DFT results

* half-Heusler ScPtBi, element: Pt: r2SCAN, with a core hole average Pt 4f7/2 binding energy (core-hole method) 72.42 eV, largest Pt 4f7/2 core-level shift between any two sites 0.00 eV